SiOCH model surface of methylated a-SiO2 (2.8 Si-CH3/nm², 1.4 OH/nm²), reaction Ru(tmm)(CO)3 → Ru(tmm)(CO)2* + CO (Ru(tmm)(CO)3 = tricarbonyl(trimethylenemethane)ruthenium) at a full inhibitor layer of (3-aminopropyl)triethoxysilane (bound by APTES + H* → SiC7H18NO2* + C2H6O; 0.7 per nm²), 1.45 nm² supercell, gas pressure 10 Pa; transition-state theory on ωB97M-V//r2SCAN+rVV10 (remark: not checked against measurements; one patch of a glass that a learned potential made; the slab may have a lower form; with estimated vibrations); log₁₀ of the net reaction rate per surface site (s⁻¹) at 150 °C, side reactions ignored: -13.5; log₁₀ of the net reaction rate per surface site (s⁻¹) at 250 °C, side reactions ignored: -11.1; log₁₀ of the net reaction rate per surface site (s⁻¹) at 350 °C, side reactions ignored: -9.4
OH-terminated amorphous HfO2 (6.7 OH nm⁻²), Ge2H6 adsorbed, supercell area of 1.19 nm²; r2SCAN+rVV10 (remark: one patch of a glass that a learned potential made); shortest H–Hf distance between the molecule and the surface (H in the molecule, Hf in the surface): 2.53 Å; q_Bader of the adsorbed molecule: 0.02 e
bare ruthenium(0001), reaction Ta(NtBu)(NMe2)3 → Ta(NtBu)(NMe2)2* + NMe2* (Ta(NtBu)(NMe2)3 = (tert-butylimido)tris(dimethylamido)tantalum) at a full inhibitor layer of (dimethylamino)trimethylsilane (bound by SiMe3(NMe2) → SiC5H14N* + ½ H2; 1.9 per nm²), supercell area of 1.57 nm²; optB88-vdW//r2SCAN+rVV10 (remark: not checked against measurements; from a constrained structure, not a true saddle; the inhibitors move aside, over an unknown barrier); activation barrier from the adsorbed state: 2.36 eV
bare tungsten(110), reaction [C5H14NSi]* + Si(OH)(OtBu)3 → OH* + [C5H14NSi]Si(OtBu)3* (Si(OH)(OtBu)3 = tris(tert-butoxy)(hydroxy)silane) at a full inhibitor layer of (dimethylamino)trimethylsilane (bound by SiMe3(NMe2) → SiC5H14N* + ½ H2; 2.0 per nm²), less one molecule per cell,, 1.48 nm² supercell, gas pressure 10 Pa; transition-state theory on optB88-vdW//r2SCAN+rVV10 (remark: not checked against measurements; from a constrained structure, not a true saddle; the final products' energy is unknown; with estimated vibrations); log₁₀ of the net reaction rate per surface site (s⁻¹) at 150 °C, side reactions ignored: -32.4; log₁₀ of the net reaction rate per surface site (s⁻¹) at 250 °C, side reactions ignored: -24.6; log₁₀ of the net reaction rate per surface site (s⁻¹) at 350 °C, side reactions ignored: -21.2